First-principles data

Compound  Space group  Theory  Remark  SrZrF6–PbZrF6 mixing energy (Fm-3m endmembers as reference) [meV/atom]
Sr2PbZr3F18  Immm  HSE06 hybrid DFT  doubtful: it includes the strain energy of another functional's geometry  0.178